Computed values

DFT (r2SCAN) run on Si: the Si(001) surface with 2 Sn and 1 H added, structure 1c7173 finished: energy difference ΔE with respect to the starting configuration = -0.72 eV